First-principles data

We ran r2SCAN+rVV10 on Na2BaGeTe4 (I-42m) and found that its band centre from the valence band top (filled shells, Te 5s) is -10.55 eV, its electrons per atom (filled shells, Te 5p) is 4.8 and its band centre from the valence band top (filled shells, Te 5p) is -1.97 eV.

We ran r²SCAN on AgInS2 (R3m) and found that its band centre from the valence band top (filled shells, S 3p) is -2.51 eV.

We ran r²SCAN on Na2Cr2SnS6 (C2/m) and found that its band centre from the valence band top (filled shells, S 3p) is -2.19 eV.

When Rb3La2BiSe6 (C2/m) is calculated with r2SCAN+rVV10, the band centre from the valence band top (filled shells, Bi 6s) is -9.59 eV, the electrons per atom (filled shells, Bi 6p) is 2.2, the electrons per atom (filled shells, Se 4p) is 4.9 and the band centre from the valence band top (filled shells, Se 4p) is -1.07 eV.

We ran r2SCAN+rVV10 on Tl2AuSbBr6 (P1) and found that its band centre from the valence band top (filled shells, Sb 5s) is -7.66 eV, its electrons per atom (filled shells, Sb 5p) is 2.2, its electrons per atom (filled shells, Br 4p) is 5.3 and its band centre from the valence band top (filled shells, Br 4p) is -2.30 eV.

When Na2PbMnCl6 (R3) is calculated with r2SCAN+U+rVV10, the band centre from the valence band top (filled shells, Cl 3p) is -2.09 eV.

We ran r2SCAN+rVV10 on K3GdP2 (Ibam) and found that its band centre from the valence band top (filled shells, P 3p) is -0.89 eV.

We ran r2SCAN+rVV10 on BaLuAgTeS2 (P21/m) and found that its band centre from the valence band top (filled shells, Lu 4f) is -5.64 eV, its electrons per atom (filled shells, Te 5s) is 1.8, its band centre from the valence band top (filled shells, Te 5s) is -11.39 eV, its electrons per atom (filled shells, Te 5p) is 4.9, its band centre from the valence band top (filled shells, Te 5p) is -2.77 eV and its electrons per atom (filled shells, S 3p) is 5.0.

We ran r2SCAN+rVV10 on defect stannite ZnIn2Se4 and found that its band centre from the valence band top (filled shells, Se 4p) is -2.18 eV.

We ran r2SCAN+rVV10 on Sr4GeAs4 (P-43n) and found that its band centre from the valence band top (filled shells, As 4p) is -1.47 eV.

When K2Ni2ZrS4 (P-1) is calculated with r²SCAN, the band centre from the valence band top (filled shells, S 3p) is -4.08 eV.

When ScHBrCl (P6_3mc) is calculated with r2SCAN+rVV10, the band centre from the valence band top (filled shells, Cl 3p) is -3.09 eV.

When PbBrCl (Pnma) is calculated with r2SCAN+rVV10, the band centre from the valence band top (filled shells, Cl 3p) is -1.73 eV.

When BaGa2Te4 (I422) is calculated with r2SCAN+rVV10, the band centre from the valence band top (filled shells, Te 5s) is -10.33 eV, the electrons per atom (filled shells, Te 5p) is 4.5 and the band centre from the valence band top (filled shells, Te 5p) is -1.78 eV.

We ran r2SCAN+rVV10 on TlDySiS4 (P2_1/m) and found that its band centre from the valence band top (filled shells, S 3p) is -2.10 eV.

When KScP2Se7 (C2) is calculated with r2SCAN+rVV10, the band centre from the valence band top (filled shells, Se 4p) is -2.01 eV.